Formula; Space group; Case; Theory; Remark; Result
ordered Hg₀.₅Zn₀.₅S; #26; -; HSE06; -; formation enthalpy -0.60 eV atom⁻¹
hexagonal zirconium monophosphide; -; point defect Sc(Zr), 6.25% Sc; MGGAC; doubtful: differences from other cells or methods may come from unequal k-meshes, smearings or other settings; DOS within ~0.4 eV of E_F 0.306 states/eV per atom
TaNbNi₂Pt₂; #25; -; optB88-vdW; -; DOS within ~0.4 eV of E_F 0.664 states/eV per atom
HfSnO₄; #31; point defect N(O) (next to 2 Hf and 1 Sn), 6.25% N; r2SCAN; -; "total magnetization of the cell 0.998 μB; largest on-site spin moment 0.584 μB"
MgLaAgIn; #216; -; PBEsol; without LO-TO splitting; highest phonon wavenumber at q = 0 (without LO–TO splitting) 178 1/cm
W₂Ir₉Pt; #123; point defect V(Ir)⁰ (site 4 of 4), 48-atom cell; r²SCAN+SOC; -; DOS within ~0.4 eV of E_F 0.656 states/eV per atom
CaPtAl; P-62m; -; MS1; -; calculated VBM–CBM gap 0.00 eV
Ca2MgSe3; Immm; -; PBEsol+D3(BJ); doubtful; electron effective mass 0.40 m_0